| Formula | Space group | Case | Method | Ionisation energy [eV] | lab value |
|---|---|---|---|---|---|
| trigonal TiO$_{2}$ | P3$_{2}$21, trigonal | (10$\bar{1}$1) surface plane, film thickness 3.9 Å | PBEsol | 7.5 | TiO2 (phase not stated): ionisation energy 7.3 eV |
| tetragonal TiSiO$_{4}$ | I4$_{1}$md, tetragonal | (110) surface plane, film thickness 6.6 Å | revPBE | 7.4 | - |
| anatase-type ZrO$_{2}$ | - | (110) surface plane, film thickness 4.2 Å | PBE | 5.3 | - |
| monoclinic CaV$_{2}$O$_{6}$ | C2/m, monoclinic | (010) surface plane, film thickness 3.7 Å | PBE | 7.2 | - |